Within PBE, Ge₂HfNbO₆ (space group P4/mmm) is found to have a density of states N(E) averaged over approximately EF ± 0.2 eV of 0.358 states/eV per atom.
Lu₃NiGa₅ (space group P6̄2m) (under uniaxial strain of +1% in the [0001] direction) was studied in PBE, where its density of states N(E) averaged over approximately EF ± 0.2 eV equals 0.270 states/eV per atom, its strain energy Es equals 0.796 meV/atom and its uniaxial tensile stress (negative in compression) equals 1.431 GPa.
Fe₂Co (space group Fmmm) (+1.5% biaxial strain parallel to (010), zero out-of-plane strain) was studied in PBEsol, where its density of states N(E) averaged over approximately EF ± 0.2 eV equals 0.741 states/eV per atom, its mean Fermi velocity ⟨vF⟩ equals 3.673 10⁵ m/s, its spin polarization near the Fermi level equals -35.72 %, its maximum spin magnetic moment on a single atom equals 2.475 μB, its strain energy Es equals 7.229 meV/atom and its average in-plane stress (tensile positive) equals 7.183 GPa.
Ni3Bi4 (space group C2/m) (+3% biaxial strain in the (001) plane, other dimensions held) was studied in LDA, where its density of states N(E) averaged over approximately EF ± 0.2 eV equals 0.557 states/eV per atom.
HfWN (space group Cm) was studied in r²SCAN+rVV10, where its density of states N(E) averaged over approximately EF ± 0.2 eV equals 0.300 states/eV per atom.
NaLiNbSe₂ (space group P3m1) was studied in LDA, where its density of states N(E) averaged over approximately EF ± 0.2 eV equals 0.459 states/eV per atom.
Within PBE, CuSiO3 (space group Pmn21) (at 2 GPa) is found to have a density of states N(E) averaged over approximately EF ± 0.2 eV of 0.359 states/eV per atom.
Ta2VN3 (space group P-6) was studied in PBEsol (remark: doubtful), where its density of states N(E) averaged over approximately EF ± 0.2 eV equals 0.186 states/eV per atom.
Ti3IrSi4 (space group Pm) was studied in PBE, where its density of states N(E) averaged over approximately EF ± 0.2 eV equals 0.546 states/eV per atom.
WMo (space group Cmme) was studied in r2SCAN, where its density of states N(E) averaged over approximately EF ± 0.2 eV equals 0.488 states/eV per atom and its mean Fermi velocity ⟨vF⟩ equals 7.741 10⁵ m/s.
Hf₆BSnSi (space group P6̄) (keeping the Ti₆BSnSi lattice) was studied in WC, where its density of states N(E) averaged over approximately EF ± 0.2 eV equals 0.604 states/eV per atom.
Within AM05, MoAg (space group Cmmm) (under uniaxial strain of +3% in the [100] direction) is found to have a density of states N(E) averaged over approximately EF ± 0.2 eV of 0.688 states/eV per atom, a mean Fermi velocity ⟨vF⟩ of 5.636 10⁵ m/s, a strain energy Es of 2.255 meV/atom and a uniaxial tensile stress (negative in compression) of 1.107 GPa.
AgSn (space group P63/mmc) was studied in r2SCAN, where its density of states N(E) averaged over approximately EF ± 0.2 eV equals 0.356 states/eV per atom, its mean Fermi velocity ⟨vF⟩ equals 11.58 10⁵ m/s and its total-energy difference E − E_P3m1 equals -93.44 meV/atom.
WC-type MoN (space group P6̄m2) (under uniaxial strain of +2% in the [11̄00] direction) was studied in AM05, where its density of states N(E) averaged over approximately EF ± 0.2 eV equals 0.541 states/eV per atom and its mean Fermi velocity ⟨vF⟩ equals 6.260 10⁵ m/s.
Within PBEsol, CrFeB8 (space group P2/m) is found to have a density of states N(E) averaged over approximately EF ± 0.2 eV of 0.202 states/eV per atom.
TiNbC₂ (space group R3̄m) was studied in PBE, where its density of states N(E) averaged over approximately EF ± 0.2 eV equals 0.320 states/eV per atom, its mean Fermi velocity ⟨vF⟩ equals 6.074 10⁵ m/s, its intraband plasma frequency ωp (isotropic average) equals 5.692 eV, its unscreened plasma energy in the basal plane equals 5.644 eV, its c-axis unscreened plasma energy equals 5.788 eV and its orientation-averaged ρλ product equals 10.02 10⁻¹⁶ Ω m².
SnSi₃C₂Ge₂ (space group Pmm2) (ε_biax = +0.8% in the (001) plane) was studied in rSCAN, where its density of states N(E) averaged over approximately EF ± 0.2 eV equals 0.252 states/eV per atom.
Si₄C₃Ge (space group Cm) (under uniaxial strain of -3% in the [100] direction) was studied in PBE, where its density of states N(E) averaged over approximately EF ± 0.2 eV equals 0.123 states/eV per atom, its strain energy Es equals 10.48 meV/atom and its uniaxial tensile stress (negative in compression) equals -8.575 GPa.
A nanosheet of LuTe₃ was studied in LDA+SOC (remark: doubtful), where its density of states N(E) averaged over approximately EF ± 0.2 eV equals 0.289 states/eV per atom.
Within LDA, TiNbN2 (space group P4/mmm) (-0.5% uniaxial strain along [001]) is found to have a density of states N(E) averaged over approximately EF ± 0.2 eV of 0.421 states/eV per atom, a mean Fermi velocity ⟨vF⟩ of 8.525 10⁵ m/s, a strain energy Es of 0.641 meV/atom and a uniaxial tensile stress (negative in compression) of -3.722 GPa.
Au (space group Im-3m) was studied in PBEsol, where its density of states N(E) averaged over approximately EF ± 0.2 eV equals 0.296 states/eV per atom and its mean Fermi velocity ⟨vF⟩ equals 13.59 10⁵ m/s.
LaZn2 (space group Imma) (+1.6% biaxial strain in the (001) plane) was studied in AM05, where its density of states N(E) averaged over approximately EF ± 0.2 eV equals 0.785 states/eV per atom.
Ba₂SnPbO₆ (space group P4/mmm) was studied in r2SCAN (remark: doubtful), where its density of states N(E) averaged over approximately EF ± 0.2 eV equals 0.019 states/eV per atom.
fluorite-type CoSi₂ (space group Fm3̄m) was studied in PBEsol, where its density of states N(E) averaged over approximately EF ± 0.2 eV equals 0.337 states/eV per atom, its mean Fermi velocity ⟨vF⟩ equals 7.629 10⁵ m/s, its Voigt–Reuss–Hill shear modulus equals 73.33 GPa, its Young's modulus E in the Hill approximation equals 195.5 GPa, its elastic tensor component C11 equals 262.8 GPa and its elastic tensor component C12 equals 160.9 GPa. Measurements on CoSi2 (Fm-3m) find a Young's modulus of 160 GPa, a C11 of 225 GPa (single crystal, 298 K, ultrasonic) and a C12 of 138 GPa (single crystal, 298 K, ultrasonic).
Na₂AgSn (space group P6₃/mmc) (under uniaxial strain of +2.25% in the [0001] direction) was studied in PBE, where its density of states N(E) averaged over approximately EF ± 0.2 eV equals 0.541 states/eV per atom, its strain energy Es equals 0.784 meV/atom and its uniaxial tensile stress (negative in compression) equals 0.532 GPa.
Within PBE, Ti2P4Te (space group P-6m2) is found to have a density of states N(E) averaged over approximately EF ± 0.2 eV of 0.489 states/eV per atom.
Mn₆SnGeC₂ (space group P4/mmm) (-4.5% biaxial strain parallel to (001), zero out-of-plane strain) was studied in PBE, where its density of states N(E) averaged over approximately EF ± 0.2 eV equals 0.627 states/eV per atom, its spin polarization near the Fermi level equals -36.11 % and its maximum spin magnetic moment on a single atom equals 1.012 μB.
Within LDA, beta-Nb₂N (space group P3̄1m) is found to have a density of states N(E) averaged over approximately EF ± 0.2 eV of 0.382 states/eV per atom.
Within r2SCAN, Hf₂Ti₂CN₃ (space group Cm) (ε_biax = +0.8% in the (001) plane) is found to have a density of states N(E) averaged over approximately EF ± 0.2 eV of 0.353 states/eV per atom, a strain energy Es of 2.338 meV/atom and an average in-plane stress (tensile positive) of 4.488 GPa.
Ge3C (space group Pmn21) was studied in PBEsol, where its density of states N(E) averaged over approximately EF ± 0.2 eV equals 0.085 states/eV per atom.
Within PBE, WMo₃ (space group P2/m) (under uniaxial strain of +4.5% in the [100] direction) is found to have a density of states N(E) averaged over approximately EF ± 0.2 eV of 0.591 states/eV per atom, a mean Fermi velocity ⟨vF⟩ of 6.686 10⁵ m/s, a strain energy Es of 25.91 meV/atom and a uniaxial tensile stress (negative in compression) of 11.31 GPa.
Within optB88-vdW, Zr₂NbN₃ (space group P3̄m1) is found to have a density of states N(E) averaged over approximately EF ± 0.2 eV of 0.362 states/eV per atom.